At the PBE0-D3(BJ)//ωB97X-D3(BJ) level, the reaction RuBr2(CO)4(g) + e⁻ → RuBr(CO)4⁺(g) + Br(g) + 2e⁻ (remark: not checked against measurements) shows an Eth (thermochemical, 0 K) of 10.22 eV.
At the ωB97M-V//ωB97X-D3(BJ) level, the gas-phase ion-pair formation e⁻ + MoO2Cl(OMe) → MoOCl(OMe)⁺ + O⁻ + e⁻ (remark: not checked against measurements) shows an Eth (thermochemical, 0 K) of 12.87 eV.
At the r2SCAN-D4//ωB97X-D3(BJ) level, the gas-phase electron-impact dissociative ionization TiCl2Br + e⁻ → Br⁺ + TiCl2 + 2e⁻ (remark: not checked against measurements) shows an Eth (thermochemical, 0 K) of 15.87 eV.
According to r2SCAN-D4//ωB97X-D3(BJ), the gas-phase ion-pair dissociation e⁻ + NbO2Br → NbO2⁺ + Br⁻ + e⁻ (remark: not checked against measurements) has an Eth (thermochemical, 0 K) of 8.68 eV.
At the PBE0-D3(BJ)//ωB97X-D3(BJ) level, the gas-phase ion-pair formation e⁻ + ZnEtPh → ZnEt⁺ + Ph⁻ + e⁻ (remark: not checked against measurements) shows an Eth (thermochemical, 0 K) of 9.40 eV.
At the PBE0-D3(BJ)//ωB97X-D3(BJ) level, the gas-phase dissociative ionization e⁻ + MoCpCl(CO)2 → MoCp(CO)2 + Cl⁺ + 2 e⁻ (remark: not checked against measurements; a ground state's spin is unsure) shows an Eth (thermochemical, 0 K) of 16.88 eV.
At the ωB97M-V//ωB97X-D3(BJ) level, the gas-phase dissociative ionization e⁻ + nBuOH → nBu⁺ (rearranged) + OH + 2 e⁻ (parent molecule: 1-butanol) shows an Eth (thermochemical, 0 K) of 10.92 eV.
At the PBE0-D3(BJ)//ωB97X-D3(BJ) level, the gas-phase dissociative electron attachment e⁻ + Bi(NMe2) → Bi⁻ + NMe2 (remark: not checked against measurements; a ground state's spin is unsure) shows an Eth (thermochemical, 0 K) of 0.42 eV.